When a complex of a substitutional Ga impurity at the Al site and a substitutional N impurity at the O site in sapphire (aluminum oxide) (charge +2, spin 1/2, about C1 symmetry, nucleus: O with 1 N at 1.44 Å and 3 Al at 1.87 to 2.15 Å, 1.44 Å from the atom with the most spin) is calculated with r2SCAN on HSE06 geometries, the quadrupolar coupling constant χ of oxygen-17 is -13.3 MHz and the Voronoi atomic spin population ρ is 0.065 electrons.
We ran r2SCAN on HSE06 geometries on a complex of a substitutional Cl impurity at the O site and a substitutional Nb impurity at the Zr site in m-zirconium dioxide (charge +1, spin 1/2, on the O site with 3 Zr at a mean 2.09 Å, about C1 symmetry, nucleus: O with 2 Zr at 2.08 to 2.10 Å and 1 Nb at 2.11 Å, 2.11 Å from the atom with the most spin) and found that its quadrupolar coupling constant χ of oxygen-17 is -2.37 MHz and its Voronoi atomic spin population ρ is 0.044 electrons.